Calculated properties

BLYP+U run on AlVO4 (F-43m), -2% biaxial strain in the (001) plane finished: strain energy E_s = 4.037 meV atom⁻¹, average in-plane stress (tensile positive) = -1.486 GPa
GGA-PBEsol run on In3AlP4 (I-42m), -2.4% biaxial strain in the (100) plane, other dimensions held finished: strain energy E_s = 14.48 meV atom⁻¹, average in-plane stress (tensile positive) = -4.239 GPa